First-principles data

Cl on Si's site in beta-MoSi2 (P6222) was studied in r2SCAN meta-GGA (remark: may be far off, from a poor partition), where its Bader charge of the Cl atom (defect charge -1) equals -0.77 e and its Bader charge of the Cl atom (defect charge -3) equals -0.81 e. Within r2SCAN meta-GGA, Ca-Ge codoped zincblende GaN with 16.7% and 16.7% of the cations replaced, respectively (zero stress, one Ga32Ca8Ge8N48 special quasirandom structure (SQS)) (remark: not checked against measurements) is found to have an energy relative to the wurtzite phase of 31.5 meV per formula unit.